[r2SCAN+rVV10 with HSE06 band edges] P212121 BaSiO3(001) on Fm-3m BaO(100): valence band offset (BaSiO3 relative to BaO) = -2.09 eV, conduction band offset (BaSiO3 relative to BaO) = 1.14 eV
[r2SCAN+rVV10 with HSE06 band edges] I4/mmm SnF4(001) on R3m MoS2(0001): valence band offset (SnF4 relative to MoS2) = -5.68 eV, conduction band offset (SnF4 relative to MoS2) = -1.55 eV
[r2SCAN+rVV10] P21212 Pd7Se4(110) on Im-3m W(110): interfacial work of separation = 3.74 J/m², minimum distance across the interface d_min = 2.51 angstrom, contact potential difference = 0.232 eV
[r2SCAN+rVV10] zircon-type YVO4(100) with an orthorhombic BaAg2(011) overlayer (remark: this method failed a lab check: work of separation): interfacial work of separation = 0.819 J/m²
[r2SCAN+rVV10] P-3m1 ZrSe2(0001) on P63mc ZnO(0001)A: interfacial work of separation = 1.14 J/m², minimum distance across the interface d_min = 1.83 angstrom, interface dipole potential = 0.596 eV
[r2SCAN+rVV10 with HSE06 band edges] cubic ZnTe(110)/cubic TiPtGe(110) junction: valence band offset (ZnTe relative to TiPtGe) = -0.868 eV, conduction band offset (ZnTe relative to TiPtGe) = -0.338 eV
[r2SCAN+rVV10 with HSE06 band edges] 2D heterostructure SnO/InSe: conduction band offset (SnO relative to InSe) = 1.87 eV
[r2SCAN+rVV10 with HSE06 band edges] tetragonal AuI(001)/cubic Ge(100) junction: valence band offset (AuI relative to Ge) = -1.28 eV, conduction band offset (AuI relative to Ge) = 0.149 eV